Calculated properties

Crystal, Space group, System, Theory, Total energy per atom referenced to zero strain [meV/atom], Direction-averaged in-plane stress σip (positive for tension) [GPa]
ordered Mg₀.₇₅Zn₀.₂₅O, "C2/m, monoclinic", -1.2% (001) biaxial strain, GGA-PBEsol, 3.164, -4.295